Computed values

Task: estimate the DFT-PBEsol result for HfZrN2O (I4mm).
Answer: Hill shear modulus 40.89 GPa, Hill-averaged Young's modulus 113.1 GPa, elastic modulus C11 197.3 GPa, elastic modulus C12 137.5 GPa and elastic modulus C13 129.5 GPa

Task: estimate the PET-OMat-S (machine-learned potential) result for Ni3PtAg2Cu2Al8 (Fmm2).
Answer: Hill shear modulus 39.27 GPa, Hill-averaged Young's modulus 105.9 GPa, ω_max(Γ) of the simulation cell 387.3 cm⁻¹, excess enthalpy over a mechanical mixture of Pmm2 Pt2AgCuAl4 and Pmm2 Ni2AgCuAl4 -4.328 meV atom⁻¹, Poisson's ratio (Hill) 0.348 and polycrystalline longitudinal sound velocity 4.972 km/s

Task: estimate the MACE-MPA-0+D3(BJ) (machine-learned potential) result for BaPdO3 (C2/m).
Answer: Hill shear modulus 27.30 GPa, Hill-averaged Young's modulus 72.38 GPa, Poisson's ratio (Hill) 0.326, polycrystalline longitudinal sound velocity 4.056 km/s, v_t (polycrystal) 2.061 km/s and Debye temperature from elastic constants 278.4 K

Task: estimate the PET-MAD-S 1.6 (machine-learned potential) result for FrRbK2Cl4 (P2/m).
Answer: Hill shear modulus 9.38 GPa, Hill-averaged Young's modulus 23.65 GPa, Poisson's ratio (Hill) 0.261, polycrystalline longitudinal sound velocity 3.091 km/s, v_t (polycrystal) 1.759 km/s and Debye temperature from elastic constants 176.0 K

Task: estimate the PET-OMat-S (machine-learned potential) result for Nb2W3Mo4 (P-3m1).
Answer: Hill shear modulus 108.6 GPa, Hill-averaged Young's modulus 284.7 GPa, elastic modulus C11 391.0 GPa, elastic modulus C12 175.0 GPa, elastic modulus C13 189.2 GPa and elastic modulus C33 370.8 GPa

Task: estimate the PET-OMat-S (machine-learned potential) result for Ca2AuP (Cm).
Answer: Hill shear modulus 14.30 GPa, Hill-averaged Young's modulus 38.06 GPa, Poisson's ratio (Hill) 0.331, polycrystalline longitudinal sound velocity 3.484 km/s, v_t (polycrystal) 1.752 km/s and Debye temperature from elastic constants 193.9 K

Q: What does PET-OMAD-S (machine-learned potential) give for WTi2VC4 (R3m)?
A: The Hill shear modulus is 159.3 GPa, the Hill-averaged Young's modulus is 401.2 GPa, the elastic modulus C11 is 484.5 GPa, the elastic modulus C12 is 152.6 GPa, the elastic modulus C13 is 195.9 GPa and the elastic modulus C33 is 439.6 GPa.

Q: What does PET-OMAD-S (machine-learned potential) give for Ta5NbSi4 (P4/m)?
A: The Hill shear modulus is 110.2 GPa, the Hill-averaged Young's modulus is 278.8 GPa, the ω_max(Γ) of the simulation cell is 469.8 cm⁻¹, the excess enthalpy over a mechanical mixture of P4/mbm Nb3Si2 and P4/mbm Ta3Si2 is 4.793 meV atom⁻¹, the Poisson's ratio (Hill) is 0.266 and the polycrystalline longitudinal sound velocity is 5.381 km/s.

Q: What does MACE-MPA-0 (machine-learned potential) give for Li2SrSe2 (P-3m1)?
A: The Hill shear modulus is 26.10 GPa, the Hill-averaged Young's modulus is 63.67 GPa, the elastic modulus C11 is 71.77 GPa, the elastic modulus C12 is 18.79 GPa, the elastic modulus C13 is 21.84 GPa and the elastic modulus C33 is 72.19 GPa.

Q: What does MACE-MPA-0 (machine-learned potential) give for PdPt3Te8 (R-3)?
A: The Hill shear modulus is 24.95 GPa, the Hill-averaged Young's modulus is 66.92 GPa, the elastic modulus C11 is 100.3 GPa, the elastic modulus C12 is 52.89 GPa, the elastic modulus C13 is 54.91 GPa and the elastic modulus C33 is 105.4 GPa.

Q: What does MACE-MPA-0 (machine-learned potential) give for CeTi2O6 (P-31m)?
A: The Hill shear modulus is 58.47 GPa, the Hill-averaged Young's modulus is 155.8 GPa, the elastic modulus C11 is 278.7 GPa, the elastic modulus C12 is 130.9 GPa, the elastic modulus C13 is 105.3 GPa and the elastic modulus C33 is 190.9 GPa.

Task: estimate the MACE-MPA-0 (machine-learned potential) result for IrGa2O6 (Pnnm).
Answer: Hill shear modulus 45.10 GPa, Hill-averaged Young's modulus 117.1 GPa, Poisson's ratio (Hill) 0.298, polycrystalline longitudinal sound velocity 4.709 km/s, v_t (polycrystal) 2.526 km/s and Debye temperature from elastic constants 375.8 K

Q: What does PET-OMAD-S (machine-learned potential) give for MgGeSbAs (I212121)?
A: The Hill shear modulus is 19.01 GPa, the Hill-averaged Young's modulus is 50.18 GPa, the Poisson's ratio (Hill) is 0.320, the polycrystalline longitudinal sound velocity is 4.036 km/s, the v_t (polycrystal) is 2.078 km/s and the Debye temperature from elastic constants is 229.0 K.

Q: What does SevenNet-0 (machine-learned potential) give for SrAuP (P213)?
A: The Hill shear modulus is 14.72 GPa, the Hill-averaged Young's modulus is 40.39 GPa, the elastic modulus C11 is 66.96 GPa, the elastic modulus C12 is 45.24 GPa, the elastic modulus C44 is 18.06 GPa and the Poisson's ratio (Hill) is 0.372.

Q: What does MACE-MPA-0 (machine-learned potential) give for Ba2SnTe3 (P-3m1)?
A: The Hill shear modulus is 18.38 GPa, the Hill-averaged Young's modulus is 46.05 GPa, the elastic modulus C11 is 54.04 GPa, the elastic modulus C12 is 15.11 GPa, the elastic modulus C13 is 22.98 GPa and the elastic modulus C33 is 49.52 GPa.

Q: What does SevenNet-l3i5 (machine-learned potential) give for KAgCl3 (C2/c) (remark: doubtful: it relaxed to a cell whose proportions differ from the given one's by over 8%)?
A: The Hill shear modulus is 3.56 GPa, the Hill-averaged Young's modulus is 9.44 GPa, the Poisson's ratio (Hill) is 0.328, the polycrystalline longitudinal sound velocity is 2.307 km/s, the v_t (polycrystal) is 1.168 km/s and the Debye temperature from elastic constants is 122.4 K.

Q: What does DFT-PBEsol give for Li2TlAsS4 (I-42m)?
A: The Hill shear modulus is 14.28 GPa, the Hill-averaged Young's modulus is 37.16 GPa, the elastic modulus C11 is 61.17 GPa, the elastic modulus C12 is 33.28 GPa, the elastic modulus C13 is 19.30 GPa and the elastic modulus C33 is 33.88 GPa.

Q: What does DFT-PBEsol give for Ta7NbC4 (P3m1)?
A: The Hill shear modulus is 143.8 GPa, the Hill-averaged Young's modulus is 365.6 GPa, the elastic modulus C11 is 485.4 GPa, the elastic modulus C12 is 166.4 GPa and the elastic modulus C13 is 147.5 GPa.

Task: estimate the DFT-PBEsol result for Ba2SiSSe3 (P21/m).
Answer: Hill shear modulus 11.98 GPa, Hill-averaged Young's modulus 31.43 GPa and Poisson's ratio (Hill) 0.312

Q: What does MACE-MPA-0 (machine-learned potential) give for LaCeInGe2 (Cmmm)?
A: The Hill shear modulus is 31.11 GPa, the Hill-averaged Young's modulus is 79.58 GPa, the ω_max(Γ) of the simulation cell is 207.1 cm⁻¹, the excess enthalpy over a mechanical mixture of P4/mbm La2InGe2 and P4/mbm Ce2InGe2 is 7.340 meV atom⁻¹, the Poisson's ratio (Hill) is 0.279 and the polycrystalline longitudinal sound velocity is 3.806 km/s.

Task: estimate the PET-OMat-S (machine-learned potential) result for CoPt4 (I4/m).
Answer: Hill shear modulus 70.11 GPa, Hill-averaged Young's modulus 189.9 GPa, elastic modulus C11 298.4 GPa, elastic modulus C12 168.2 GPa, elastic modulus C13 186.0 GPa and elastic modulus C33 278.0 GPa

Task: estimate the DFT-PBEsol result for PdSnS (P213).
Answer: Hill shear modulus 48.73 GPa, Hill-averaged Young's modulus 127.7 GPa, elastic modulus C11 190.8 GPa, elastic modulus C12 72.59 GPa, elastic modulus C44 42.80 GPa and Poisson's ratio (Hill) 0.310

Task: estimate the PET-MAD-S 1.6+D3(BJ) (machine-learned potential) result for BeZnTeSe (Pmc21).
Answer: Hill shear modulus 35.12 GPa, Hill-averaged Young's modulus 88.07 GPa, ω_max(Γ) of the simulation cell 481.7 cm⁻¹, excess enthalpy over a mechanical mixture of Pmc21 BeZnTe2 and Pmc21 BeZnSe2 40.23 meV atom⁻¹, Poisson's ratio (Hill) 0.254 and polycrystalline longitudinal sound velocity 4.500 km/s

Q: What does DFT-PBEsol give for Ag4SbSe4 (C2/m)?
A: The Hill shear modulus is 13.09 GPa, the Hill-averaged Young's modulus is 35.37 GPa, the Poisson's ratio (Hill) is 0.351, the polycrystalline longitudinal sound velocity is 2.865 km/s, the v_t (polycrystal) is 1.372 km/s and the Debye temperature from elastic constants is 161.4 K.

Task: estimate the MACE-MPA-0 (machine-learned potential) result for RbKCd2As2 (P-3m1).
Answer: Hill shear modulus 14.65 GPa, Hill-averaged Young's modulus 37.13 GPa, elastic modulus C11 71.96 GPa, elastic modulus C12 33.53 GPa, elastic modulus C13 11.31 GPa and elastic modulus C33 25.48 GPa

Q: What does MACE-MPA-0 (machine-learned potential) give for CrW5Os2S8 (P1)?
A: The Hill shear modulus is 48.12 GPa, the Hill-averaged Young's modulus is 130.1 GPa, the ω_max(Γ) of the simulation cell is 386.1 cm⁻¹, the Poisson's ratio (Hill) is 0.352, the polycrystalline longitudinal sound velocity is 4.429 km/s and the v_t (polycrystal) is 2.118 km/s.

Task: estimate the SevenNet-l3i5 (machine-learned potential) result for Sr4CaCdN2Bi2 (P4/mmm).
Answer: Hill shear modulus 24.81 GPa, Hill-averaged Young's modulus 62.97 GPa, elastic modulus C11 73.68 GPa, elastic modulus C12 19.37 GPa, elastic modulus C13 34.26 GPa and elastic modulus C33 94.06 GPa

Q: What does DFT-PBEsol give for Na5AsO4Te (P4/nmm)?
A: The Hill shear modulus is 14.65 GPa, the Hill-averaged Young's modulus is 38.05 GPa, the elastic modulus C11 is 50.38 GPa, the elastic modulus C12 is 26.80 GPa, the elastic modulus C13 is 23.80 GPa and the elastic modulus C33 is 37.98 GPa.

Q: What does MACE-MPA-0 (machine-learned potential) give for Sr2Zn2GeSn (P-6m2)?
A: The Hill shear modulus is 26.35 GPa, the Hill-averaged Young's modulus is 65.82 GPa, the elastic modulus C11 is 99.69 GPa, the elastic modulus C12 is 36.62 GPa, the elastic modulus C13 is 29.47 GPa and the elastic modulus C33 is 42.48 GPa.

Task: estimate the MACE-MPA-0 (machine-learned potential) result for Sc3CoCu2 (Cmmm).
Answer: Hill shear modulus 44.97 GPa, Hill-averaged Young's modulus 116.0 GPa and Poisson's ratio (Hill) 0.289

Q: What does r2SCAN+D3(BJ) give for AgNCO (P21/m)?
A: The Hill shear modulus is 7.32 GPa, the Hill-averaged Young's modulus is 19.97 GPa and the Poisson's ratio (Hill) is 0.364.

Task: estimate the SevenNet-l3i5 (machine-learned potential) result for Ta4GaGeC2 (P-6m2).
Answer: Hill shear modulus 76.13 GPa, Hill-averaged Young's modulus 201.0 GPa, elastic modulus C11 268.5 GPa, elastic modulus C12 122.7 GPa, elastic modulus C13 153.3 GPa and elastic modulus C33 285.9 GPa